Calculated properties

crystal; system; method; remark; electron affinity χ [eV]
ZrSSe; free-standing 2D crystal, bilayer, parallel stacking, Se over Zr; DFT (PBE); doubtful; 5.34
cadmium fluoride; free-standing 2D crystal, bilayer, parallel stacking, F over F; HSE06 hybrid DFT; -; 4.72
SnS2; sheet, two layers, parallel, S over Sn; MS2; -; 5.27
tungsten ditelluride; free-standing 2D crystal, bilayer, parallel stacking, Te over Te; WC; -; 3.64
BiSbSe3; free-standing 2D crystal, bilayer, 180° twist, Se on top of Se; PBE+D4; doubtful; 4.90
MoSSe; sheet, two layers, parallel, S over a hollow; HSEsol; doubtful; 3.51
TlLuPI; free-standing 2D crystal, bilayer, parallel stacking, Tl over I; rev-vdW-DF2; doubtful; 4.01
GeBi2Te4; free-standing 2D crystal, bilayer, parallel stacking, Te over Te; rev-vdW-DF2; -; 4.37
platinum disulfide; free-standing 2D crystal, bilayer, parallel stacking, S over Pt; PBE+D3(BJ); -; 4.67
AsSbSe2Te; free-standing 2D crystal, bilayer, 180° twist, Se on top of Se; PBE+D3(BJ); doubtful; 4.86
PbSb2Te4; free-standing 2D crystal, bilayer, parallel stacking, Te over Sb; rev-vdW-DF2; -; 4.51
platinum diselenide; free-standing 2D crystal, untwisted bilayer, Se over a subsurface Se site of the other layer; WC; -; 4.60
GeBiSbTe4; free-standing 2D crystal; HSE06 hybrid DFT; doubtful; 4.81
GaInS2; free-standing 2D crystal, double layer, 180° relative rotation, S facing a hollow of the other layer; DFT-LDA; doubtful; 5.12
boron nitride; free-standing 2D crystal, bilayer, parallel stacking, N over B; HSE06 hybrid DFT; doubtful: the step to a band edge, which was taken from another method's bands, may not hold here; 0.74
WSeTe; free-standing 2D crystal; vdW-DF-cx; doubtful; 3.42